HSE run on SiO2 on Si(110), Si atom (bonded to 4 Si at 2.35 to 2.36 Å; 8.6 Å into the Si from the interface) in a stack (remark: one small model of the interface) finished: ground-state IAO charge of Si = 0.00 e
HSE run on nitrided SiO2 on Si0.75Ge0.25(110) strained to Si, Si atom (bonded to 2 Si at 2.33 to 2.34 Å and 2 Ge at 2.38 Å; 8.7 Å into the Si0.75Ge0.25 from the interface) in a stack (remark: one small model of the interface) finished: ground-state IAO charge of Si = 0.04 e
HSE run on SiO2 on the {0001} faces of 4H-SiC, Si atom (bonded to 4 C at 1.78 to 1.89 Å; 2.6 Å from the defect's centre; 3.6 Å into the 4H-SiC from the interface at the C face (000-1) of 4H-SiC) at interstitial C (charge 0; spin moment 2 μB; 6.1 Å into the 4H-SiC from the interface at the C face (000-1) of 4H-SiC) in a stack (remark: one small model of the interface) finished: ground-state IAO charge of Si = 1.06 e